Task: estimate the SCAN result for MgSiAsP (space group No. 9) (P1 site ordering, fraction of unlike pairs = 67%).
Answer: volume 21.9 A^3/atom